compound  space group  system  theory  remark  minimum Li–Li nearest-neighbor distance [Å]  d$_{min}$(Li–Al) [Å]  minimum Al–Al nearest-neighbor distance [Å]
LiAl  Fd-3m  randomly placed Al atoms on Li sites, 6.2 per 100 lattice sites, or 12% of the Li sites  DFT (PBEsol)  a cell changed shape, which a film might not allow  2.67  2.65  2.69